DFT results

Formula & Space group & Functional & Result \\
\hline
CsKMg2F6 & Fm-3m & r²SCAN & mean linear thermal expansion at 300 K in the full quasi-harmonic approximation by r2SCAN 21.7 10⁻⁶/K; share of the positive part of the expansion at 300 K that modes with a negative Grüneisen parameter cancel, by r2SCAN 0.0 % \\
thorium diselenide & Fm-3m, cubic & r2SCAN, fully quasi-harmonic & mean linear thermal expansion at 300 K in the full quasi-harmonic approximation by r2SCAN 10.9 10⁻⁶/K \\
Ca2Si & Fm-3m & r2SCAN, fully quasi-harmonic & mean linear thermal expansion at 300 K in the full quasi-harmonic approximation by r2SCAN 14.2 10⁻⁶/K \\
Sr2BeSi2O7 & P-421m, tetragonal & r²SCAN & mean linear thermal expansion at 300 K in the full quasi-harmonic approximation by r2SCAN 7.5 10⁻⁶/K; share of the positive part of the expansion at 300 K that modes with a negative Grüneisen parameter cancel, by r2SCAN 0.0 % \\
K2Sr2ThO5 & C2/m & r²SCAN & mean linear thermal expansion at 300 K in the full quasi-harmonic approximation by r2SCAN 14.7 10⁻⁶/K; share of the other modes' expansion at 300 K that stiffening modes cancel, by r2SCAN 0.0 %; mismatch with 17 × 10⁻⁶/K of the mean linear thermal expansion at 300 K by r2SCAN 3.5 10⁻⁶/K \\
Na2Sr2PbO5 & P-1 & r²SCAN & mean linear thermal expansion at 300 K in the full quasi-harmonic approximation by r2SCAN 16.0 10⁻⁶/K; share of the other modes' expansion at 300 K that stiffening modes cancel, by r2SCAN 0.0 %; mismatch with 17 × 10⁻⁶/K of the mean linear thermal expansion at 300 K by r2SCAN 2.1 10⁻⁶/K \\
EuTe2 & P4/nmm & r2SCAN+rVV10 & mean linear thermal expansion at 300 K in the full quasi-harmonic approximation by r2SCAN 23.9 10⁻⁶/K; share of the positive part of the expansion at 300 K that modes with a negative Grüneisen parameter cancel, by r2SCAN 0.0 %; adiabatic warming under pressure at 300 K by r2SCAN with dispersion forces 13.2 K/GPa \\